Calculated properties

Crystal; Space group; System; Theory; Mean lattice thermal conductivity at 300 K by the Boltzmann equation in a learned potential [W/(m K)]; Lattice thermal conductivity in its best direction at 300 K by the Boltzmann equation in a learned potential [W/(m K)]; Lattice thermal conductivity in its worst direction at 300 K by the Boltzmann equation in a learned potential [W/(m K)]; Ratio of the best direction's lattice thermal conductivity to the worst's at 300 K by the Boltzmann equation in a learned potential; Mean lattice thermal conductivity with one isotope of each element at 300 K by the Boltzmann equation in a learned potential [W/(m K)]; Mean width of the phonons, as a share of their frequency, at 300 K by the Boltzmann equation in a learned potential [%]
NbIrSi; F-43m; temperature: 300; Boltzmann equation in PET-MAD, on a structure that the potential relaxed and DFT didn't; 35.22; 35.22; 35.22; 1.00; 35.42; 0.45